Formula, Symmetry, Theory, Result
Eu2YTaO6, P21/c, r2SCAN shifted to the HSE06 gap, refractive index at long wavelengths 2.25; electronic permittivity 5.07; refractive index at 589 nm 2.76; birefringence at long wavelengths 0.051; birefringence at 589 nm 0.221; onset of direct absorption at 1 per μm 2.14 eV
MgZnSe2, Pmn21, r2SCAN+rVV10 shifted to the HSE06 gap, refractive index at long wavelengths 2.27; electronic permittivity 5.15; refractive index at 589 nm 2.38; birefringence at long wavelengths 0.014; birefringence at 589 nm 0.022; Abbe number 14
FrBeCl3, C2/m, r2SCAN+rVV10 shifted to the HSE06 gap, refractive index at long wavelengths 1.67; electronic permittivity 2.79; refractive index at 589 nm 1.69; birefringence at long wavelengths 0.018; birefringence at 589 nm 0.019; Abbe number 55
Li2Co3MnO8, C2/m, r2SCAN+U shifted to the HSE06 gap, refractive index at long wavelengths 2.43; electronic permittivity 5.90; refractive index at 589 nm 2.63; birefringence at long wavelengths 0.154; birefringence at 589 nm 0.262; onset of direct absorption at 1 per μm 2.62 eV
AuAlS2, C2/c, r2SCAN shifted to the HSE06 gap, refractive index at long wavelengths 2.74; electronic permittivity 7.52; refractive index at 589 nm 3.05; birefringence at long wavelengths 0.364; birefringence at 589 nm 0.664; onset of direct absorption at 1 per μm 2.08 eV
C9H20ClO3PV, P-1, r2SCAN+rVV10 shifted to the HSE06 gap, refractive index at long wavelengths 1.63; electronic permittivity 2.67; refractive index at 589 nm 1.65; birefringence at long wavelengths 0.046; birefringence at 589 nm 0.049; Abbe number 58
RaOsF6, R-3m, r2SCAN shifted to the HSE06 gap, refractive index at long wavelengths 1.63; electronic permittivity 2.65; refractive index at 589 nm 1.68; birefringence at long wavelengths 0.029; birefringence at 589 nm 0.024; onset of direct absorption at 1 per μm 2.30 eV
Gd(OH)3, P6_3/m, r2SCAN shifted to the HSE06 gap, refractive index at long wavelengths 1.77; electronic permittivity 3.13; refractive index at 589 nm 1.79; birefringence at long wavelengths 0.023; birefringence at 589 nm 0.027; Abbe number 55
NiP2TeO9, Pnma, r2SCAN+U shifted to the HSE06 gap, refractive index at long wavelengths 1.70; electronic permittivity 2.89; refractive index at 589 nm 1.73; birefringence at long wavelengths 0.048; birefringence at 589 nm 0.048; Abbe number 35
La5B4N9, Pbcm, r2SCAN shifted to the HSE06 gap, refractive index at long wavelengths 2.50; electronic permittivity 6.23; refractive index at 589 nm 2.65; birefringence at long wavelengths 0.045; birefringence at 589 nm 0.082; onset of direct absorption at 1 per μm 2.67 eV
AlGeS, R-3m, r2SCAN+rVV10 shifted to the HSE06 gap, refractive index at long wavelengths 2.75; electronic permittivity 7.55; refractive index at 589 nm 3.05; birefringence at long wavelengths 0.076; birefringence at 589 nm 0.025; onset of direct absorption at 1 per μm 2.19 eV
PdPS, Pbcn, r2SCAN+rVV10 shifted to the HSE06 gap, refractive index at long wavelengths 3.30; electronic permittivity 10.9; refractive index at 589 nm 4.05; birefringence at long wavelengths 0.639; birefringence at 589 nm 0.875; onset of direct absorption at 1 per μm 2.00 eV
KNa2AgCl4, Cmcm, r2SCAN+rVV10 shifted to the HSE06 gap, refractive index at long wavelengths 1.66; electronic permittivity 2.74; refractive index at 589 nm 1.68; birefringence at long wavelengths 0.015; birefringence at 589 nm 0.016; Abbe number 41
C14H28Co3N6O20P4, P-1, r2SCAN+rVV10 shifted to the HSE06 gap, refractive index at long wavelengths 1.60; electronic permittivity 2.57; refractive index at 589 nm 1.62; birefringence at long wavelengths 0.065; birefringence at 589 nm 0.067; Abbe number 69
KFe(CO3)2, R-3, r2SCAN+U shifted to the HSE06 gap, refractive index at long wavelengths 1.74; electronic permittivity 3.01; refractive index at 589 nm 1.78; birefringence at long wavelengths 0.232; birefringence at 589 nm 0.261; Abbe number 18
Cs2KVOF5, I4mm, r2SCAN+U shifted to the HSE06 gap, refractive index at long wavelengths 1.57; electronic permittivity 2.47; refractive index at 589 nm 1.58; birefringence at long wavelengths 0.125; birefringence at 589 nm 0.136; Abbe number 60
β-CuSCN, P6_3mc, r2SCAN shifted to the HSE06 gap, refractive index at long wavelengths 2.13; electronic permittivity 4.55; refractive index at 589 nm 2.23; birefringence at long wavelengths 0.621; birefringence at 589 nm 0.708; Abbe number 16
AmNbO4, P2/c, r2SCAN shifted to the HSE06 gap, refractive index at long wavelengths 2.13; electronic permittivity 4.54; refractive index at 589 nm 2.18; birefringence at long wavelengths 0.138; birefringence at 589 nm 0.149; Abbe number 31
Cs4Rb3KH8, R-3m, r2SCAN+rVV10 shifted to the HSE06 gap, refractive index at long wavelengths 1.67; electronic permittivity 2.78; refractive index at 589 nm 1.72; birefringence at long wavelengths 0.002; birefringence at 589 nm 0.002; Abbe number 15
Mg3In2Se6, R3, r2SCAN+rVV10 shifted to the HSE06 gap, refractive index at long wavelengths 2.32; electronic permittivity 5.38; refractive index at 589 nm 2.52; birefringence at long wavelengths 0.025; birefringence at 589 nm 0.016; onset of direct absorption at 1 per μm 2.36 eV
Sr3Th3NpN8, R-3m, r2SCAN shifted to the HSE06 gap, refractive index at long wavelengths 2.47; electronic permittivity 6.11; refractive index at 589 nm 2.66; birefringence at long wavelengths 0.248; birefringence at 589 nm 0.322; onset of direct absorption at 1 per μm 2.71 eV
BaGa2Si2O8, P21/c, r2SCAN shifted to the HSE06 gap, refractive index at long wavelengths 1.61; electronic permittivity 2.59; refractive index at 589 nm 1.62; birefringence at long wavelengths 0.010; birefringence at 589 nm 0.010; Abbe number 65
Li2TeO3, P-1, r2SCAN+rVV10 shifted to the HSE06 gap, refractive index at long wavelengths 1.83; electronic permittivity 3.36; refractive index at 589 nm 1.87; birefringence at long wavelengths 0.151; birefringence at 589 nm 0.169; Abbe number 28
LiAgBi2S4, P2/m, r2SCAN shifted to the HSE06 gap+SOC, refractive index at long wavelengths 3.68; electronic permittivity 13.5; refractive index at 589 nm 4.42; birefringence at long wavelengths 0.223; birefringence at 589 nm 0.269; onset of direct absorption at 1 per μm 1.44 eV